Calculated properties

Within RPBE//r2SCAN+rVV10, the ligand transfer F* + BCl3 → Cl* + BFCl2, which hands Cl to a top Zr atom (originally bonded to 6 F; already with 2 Cl in place of as many F) on β-ZrF4(100) (1.54 nm² cell) (remark: r2SCAN+rVV10 missed its lab check on barriers) is found to have an E<sub>a</sub>,rev (from the adsorbed products) of 0.05 eV.